Calculated properties

Fe2PtCo [Pmmm]
functional: EAM (force field)
bulk modulus: 170 GPa

ordered Cs3SI0.5Cl0.5 [P-6m2]
functional: SevenNet-l3i5 (machine-learned potential)
volume: 47.1 Å³ per atom

ordered Rb0.5Li0.5TaO3 [Amm2]
functional: DFT (PBE)
electron effective mass: 0.51 electron masses

Al6S7 [P2_1/m]
functional: DFT (PBEsol)
density: 2.775 g/cm³
mean distance to the nearest neighbour: 2.389 Å
lattice constant a: 8.322 Å
lattice constant b: 3.556 Å
lattice constant c: 15.90 Å
β of the conventional cell: 100.6 °

ordered AlTe0.25Se0.5S0.25 [P3m1]
functional: PBEsol+D3(BJ)
remark: doubtful: it includes the strain energy of another functional's geometry
formation energy: -0.54 eV per atom

ordered Si0.25Ge0.75 [P3m1], -0.75% biaxial strain in the (0001) plane
functional: DFT (LDA)
lattice constant a: 3.892 Å
lattice constant c: 12.90 Å
density: 4.827 g/cm³
mean distance to the nearest neighbour: 2.385 Å
shortest distance from Ge to its first shell of neighbours: 2.370 Å
longest distance from Ge to its first shell of neighbours: 2.439 Å

Hf9Ru4Ni [P63/mmc]
functional: DFT (PBE)
volume: 18.9 Å³ per atom

HfSnSi2O8 [I-4m2], +1% biaxial strain in the (110) plane
functional: DFT (LDA)
calculated band gap: 2.16 eV

Nb3AsP2 [Cm], Cm order with 50% unlike pairs
functional: DFT (PBE)
volume: 16.5 Å³ per atom

Pt2Y [Fd-3m]
functional: DFT (LDA)
density: 14.78 g/cm³
mean distance to the nearest neighbour: 2.823 Å
lattice constant a: 7.551 Å
mean distance from the Pt site to its 6 nearest neighbours: 2.670 Å
measured: a = 7.594 Å (MgCu2 type (C15))

GeS, sheet, -1% biaxial strain in its plane
functional: HSE06@PBE
calculated band gap: 2.17 eV

Y2AsPS8 [I-4m2]
functional: SevenNet-l3i5 (machine-learned potential)
bulk modulus: 35 GPa